Within diffusion Monte Carlo on cohesion (with LDA's fixed nodes), AlN is found to have a cohesive energy by diffusion Monte Carlo of 5.83 eV per atom. In experiments on it, the cohesive energy is 5.76 eV per atom (heats of formation).